First-principles data

a Ge dangling bond (backed by two O and one Ge) with P in place of the Ge near the interface of GeO2 on Ge(001) (model 2), 1.2 Å into the amorphous GeO2 from interface 1; HISS (remark: one site in one model; the defect moves or rebonds away from this site; its depth differs with its charge; the same calculation in HSE06 missed its lab check); transition level above valence band of Ge (+2/0): 0.24 eV
H interstitial close to the Ge(001)/HfO2 interface, 0.2 Å into the amorphous HfO2 from interface 1, the upper (001) face of Ge against HfO2, bonded to 1 O at charge +1, bonded to 1 O at charge -1; HSE (remark: one site in one model; includes a wider rearrangement of the stack; the H stays a proton, with its electrons on the stack's own atoms; its depth differs with its charge; this method missed its lab check); transition level above valence band of Ge (+1/-1): 0.61 eV; transition level below conduction band of Ge (+1/-1): 0.06 eV; transition level above valence band of amorphous HfO2 (+1/-1): 2.50 eV; transition level below conduction band of amorphous HfO2 (+1/-1): 3.05 eV